r2SCAN+U run on LiAg₂MnCl₆ (No. 1) finished: site moments (Mn) = 4.40 μB
r2SCAN+rVV10 run on Tl₃MnSb₂Se₆ (No. 12) finished: site moments (Mn) = 4.23 μB
r²SCAN run on Mn₃Co₃Ga₂ (No. 47) finished: site moments (Ga) = -0.15 μB
r²SCAN run on Ni₂Pt₈Au (No. 12) finished: site moments (Ni) = 1.15 μB, site moments (Au) = 0.03 μB
r²SCAN run on SnNb₂F₁₁ (No. 72) finished: site moments (Nb) = 0.24 μB
r²SCAN run on CaPa₂MoO₈ (No. 65) finished: site moments (Pa) = 0.06 μB, site moments (Mo) = 1.05 μB
r²SCAN run on ScNiRhGa (No. 216) finished: site moments (Ni) = 0.43 μB, site moments (Rh) = 0.23 μB
r²SCAN run on Ag₃RuF₆ (No. 14) finished: site moments (Ru) = 0.64 μB
r2SCAN+rVV10 run on Pu₃SeBr₇ (No. 156) finished: site moments (Pu) = 4.79 μB, site moments (Se) = -0.10 μB
r2SCAN+U run on TlSn2VF8 (P-1) finished: site moments (V) = 1.54 μB
r2SCAN+rVV10 run on C6H16CoN10O8 (P-1) finished: site moments (Co) = 2.60 μB
r2SCAN+U run on TlNpMoO6 (P-31c) finished: site moments (Np) = 1.34 μB, site moments (Mo) = 0.47 μB, site moments (O) = -0.07 μB